Crystal & Space group & Theory & E_f [eV/atom] \\
\hline
ordered Ba0.6Sr0.4Cl2 & R-3m, no. 166 & r²SCAN+rVV10 & -2.97 \\
Sc3PtGa2 & P4/mmm & DFT-r2SCAN & -0.87 \\
SrCuSi2 & Pnma & DFT-r2SCAN & -0.38 \\
Ba3Se2S & Immm & r²SCAN+rVV10 & -2.41 \\
PdSb3Zr5 & P63/mcm, no. 193 & DFT-r2SCAN & -0.83 \\
In5RhTb & P4/mmm, no. 123 & DFT-r2SCAN & -0.56 \\
BaLiLuO3 & Cmcm, no. 63 & DFT-r2SCAN & -3.07 \\
Ag6Au2Sb & Immm, no. 71 & DFT-r2SCAN & 0.01 \\
NaBi2FeO6 & R3 & r²SCAN+U & -1.43 \\
Cu2S2TeZr & C2/m, no. 12 & DFT-r2SCAN & -0.86 \\
Cs2Pb3S4 & C2/c, no. 15 & r²SCAN+rVV10 & -0.84 \\
AlAu3Ca2Zn4 & P-4m2, no. 115 & DFT-r2SCAN & -0.50 \\
CoCs2O12Pu3 & R-3m, no. 166 & DFT-r2SCAN & -2.31 \\
Na4O12P3V2 & Cc, no. 9 & r²SCAN+U & -2.53 \\
CGeHfNb & P-3m1, no. 164 & DFT-r2SCAN & -0.74 \\
I6In2KNp & R3, no. 146 & r²SCAN+U & -1.12 \\
As2AuTe & P2/m, no. 10 & DFT-r2SCAN & 0.07 \\
AlLa3Se7Ti & P63, no. 173 & r²SCAN+rVV10 & -1.93 \\
CsSe2SiTeTl & C2/m, no. 12 & r²SCAN+rVV10 & -0.75 \\
Hf2Pt3Zn & P4mm, no. 99 & DFT-r2SCAN & -1.05 \\
AgCaSn2 & Cmcm, no. 63 & DFT-r2SCAN & -0.36 \\
Ca2MgO6Ta & P21/c, no. 14 & DFT-r2SCAN & -3.00 \\
CoLa5Zn2 & Pbam, no. 55 & DFT-r2SCAN & -0.17 \\
CrPt3Te8 & C2/m, no. 12 & r²SCAN+rVV10 & -0.41 \\